Calculated properties

Compound; System; Method; Remark; one third of the trace of the 69Ga hyperfine tensor A, atom with the most spin, charge state +1 [MHz]
an O vacancy near the interface of amorphous SiO2 on β-Ga2O3(-201); 6.1 Å into the β-Ga2O3 from interface 1, at a site bonded to 4 Ga; HSE06; "one site in one model; this method missed its lab check"; 1141.3